DFT results

With LAK on r2SCAN geometries, we obtain for an O atom (bonded to 4 In; 3.35 Å from the defect) at interstitial H (charge -1; as a hydroxyl; nearest metals Zn at 2.6 Å, In at 2.9 Å, In at 2.9 Å, Ga at 3.0 Å and In at 3.1 Å) in amorphous In-Ga-Zn oxide (In:Ga:Zn = 3:1:1) (remark: such values missed their lab check; a learned potential made the glass; it may ionize in a larger cell; metals trap two of the electrons, and in HSE06 such forms are almost never as stable as charge +1) a C_Q (e²qQ/h) of ¹⁷O of 2.04 MHz.